Task: estimate the PET-MAD-S 1.6 (machine-learned potential) result for Li6MgF8 in Fm-3m.
Answer: mean atomic volume 9.0 Å³ per atom

Task: estimate the DFT (LDA) result for TaGe2Sb in P3m1.
Answer: near-Fermi-level density of states (DOS, window half-width ≈ 0.4 eV) 0.531 states/eV per atom

Task: estimate the DFT-PBEsol result for anatase (titanium(IV) oxide) (at 9 GPa).
Answer: calculated bandgap 1.98 eV
When TiO2 (anatase, I41/amd) at ambient pressure is measured, the band gap is 3.2 eV (bulk).

Task: estimate the DFT-PBEsol result for Ta7WC6Si2 in Cm (remark: doubtful: it includes the strain energy of another functional's geometry).
Answer: E_f -0.35 eV/atom

Task: estimate the DFT-PBEsol result for ordered AlP0.25As0.75 in R3m.
Answer: mh* (harmonic average over directions) 0.272 m0, isotropic shear modulus μ (Hill approximation) 40.93 GPa, Young's modulus E in the Hill approximation 104.0 GPa, C11 138.3 GPa and C12 48.71 GPa

Task: estimate the WC result for a 2D slab of As6SSe4Te4 (on the lattice of Sb6SSe4Te4) (remark: doubtful: a control may not isolate what it is meant to, or may not be quite as described).
Answer: E_vac − E_CBM 4.58 eV

Q: What does PET-OMat-S (machine-learned potential) give for ordered ZnS0.5Te0.5 in P3m1 (-1.5% biaxial strain in the (11-20) plane)?
A: The wavenumber of the lowest-lying optical phonon at the Brillouin zone centre (negative if imaginary) is 40.96 cm⁻¹.

Task: estimate the PBE+U result for Gd6Pd7Au in R-3.
Answer: a 13.54 Å and cell length c 5.787 Å

Task: estimate the PBE+U result for K2FeP2O7 in P-421m.
Answer: largest on-site spin moment 3.740 Bohr magnetons

Q: What does DFT-PBEsol give for Ta2NbN3 in Pmm2?
A: The calculated bandgap is 0.00 eV.

Q: What does DFT-PBEsol give for Ge2AlTaO6 in Fm-3m?
A: The effective mass of electrons is 0.27 m0.

Task: estimate the DFT (LDA) result for ScAlO3 in C2/m (+4.5% biaxial strain in the (001) plane, other dimensions held) (remark: doubtful).
Answer: effective mass of electrons 1.60 m0

Task: estimate the DFT-r2SCAN result for rock-salt lead monoselenide in Fm-3m.
Answer: a 6.179 Å, density 8.059 g/cm³ and mean nearest-neighbour (NN) spacing 3.089 Å
Measurements on PbSe (Fm-3m) find a = 6.124 Å (halite, 298 K) and a density of 8.1 g/cm³ (clausthalite, 288 K).

Q: What does DFT-r2SCAN give for Ge2Si in I4/mmm?
A: The density is 5.070 g/cm³, the mean nearest-neighbour (NN) spacing is 2.686 Å, the a is 3.232 Å, the cell length c is 10.87 Å and the shortest Si–X distance (X any atom) is 2.686 Å.

Task: estimate the SCAN result for antiperovskite Ni3ZnN.
Answer: near-Fermi-level density of states (DOS, window half-width ≈ 0.2 eV) 0.561 states/eV per atom

Q: What does TASK give for ordered Al0.5Ga0.5N in P3m1 (-1% uniaxial strain along [1-100])?
A: The mh* (harmonic average over directions) is 0.638 m0.